Computed values

Q: What does LAK on r2SCAN geometries give for a Zn atom (bonded to 4 O at 1.86 to 2.06 Å) in amorphous InGaZnO4 of low density (5.53 g/cm³) (defect-free, quenched sample 6) (remark: such values missed their lab check; a learned potential made the glass)?
A: The quadrupole coupling C_Q of ⁶⁷Zn is -23.9 MHz.